crystal & case & theory & remark & result \\
\hline
C at the Σ7 (321)[-111] symmetric tilt grain boundary in bcc Mo & interstitial, 1.08 solute atoms per nm² & r²SCAN + Landauer transport & this method missed its lab check on pure metals' clean boundaries; may not be converged & additional specific resistance due to the solute 0 fΩ m²; area-normalized resistance 0.766 fΩ m²; mean electron reflection probability 47.7 %; Landauer conductance divided by cross-sectional area 0.6228 ×10¹⁵ S/m² \\
O_i at the asymmetric 22° GB (10 $\bar{9}$ $\bar{1}$ 7)/(5 $\bar{1}$1 6 7), hcp Ru & MLFF-screened site, rank 129 out of 136 counting from the most stable, areal solute concentration 0.84 atoms/nm² & PBEsol + Landauer transport & the same calculation in r2SCAN missed its lab check on pure metals' clean boundaries; the solute changed the boundary's structure & additional specific resistance due to the solute 0.060 fΩ m²; area-normalized resistance 0.727 fΩ m²; ⟨R⟩ for electrons impinging from the (10 $\bar{9}$ $\bar{1}$ 7) grain 52.9 %; ⟨R⟩ for electrons impinging from the (5 $\bar{1}$1 6 7) grain 54.0 %; Landauer conductance divided by cross-sectional area 0.7353 ×10¹⁵ S/m² \\
Ag in fcc Cu (at the Σ7 (321)[$\bar{1}$11] STGB) & on Cu sites, solute coverage 4.18 atoms/nm² & r²SCAN + Landauer transport & this method missed its lab check on pure metals' clean boundaries; the solute changed the boundary's structure; may not be converged & additional specific resistance due to the solute 0.030 fΩ m²; area-normalized resistance 0.186 fΩ m²; mean electron reflection probability 17.6 %; Landauer conductance divided by cross-sectional area 0.9433 ×10¹⁵ S/m² \\